Q: What does PET-OMAD-S (machine-learned potential) give for A15 trichromium silicide (-3.6% biaxial strain parallel to (111), zero out-of-plane strain)?
A: The energy relative to the unstrained structure is 58.58 meV/atom and the average of the two in-plane principal stresses (tension taken as positive) is -26.06 GPa.

Task: estimate the r2SCAN+rVV10 result for a 2D sheet of Mo3SSe5 (under an in-plane biaxial strain of +1.5%) (remark: doubtful).
Answer: E_vac − E_CBM 4.4 eV

Task: estimate the DFT-r2SCAN result for AlAs4In4Sb (Cm, no. 8).
Answer: volume 29 Å³/atom

Task: estimate the B3LYP result for AlN2Sc (P-6m2, no. 187) ([1-100]–[0001] shear strain: +4.5%).
Answer: computed energy band gap 3.5 eV

Q: What does DFT-PBEsol give for MgTe2Zn (P3m1, no. 156) ((0001) biaxial strain, ε = +1.6%) (remark: doubtful)?
A: The mean electronic dielectric constant ε∞ is 7.277.

Task: estimate the DFT-PBEsol result for MnFeCo2Ni4 (C2/m) (-3.6% uniaxial strain along [001]).
Answer: distance from Mn to its farthest first-shell neighbor 2.473 angstrom and mean transverse strain ε_trans 1.018 %

Q: What does MACE-MPA-0 (machine-learned potential) give for AlAs2Ga2P (P3m1, no. 156) ((0001) biaxial strain, ε = +1%)?
A: The volume is 23 Å³/atom.

Task: estimate the HSE06@PBE result for Al3InO6 (R3, no. 146) (+2% biaxial strain parallel to (0001), zero out-of-plane strain).
Answer: computed energy band gap 5.1 eV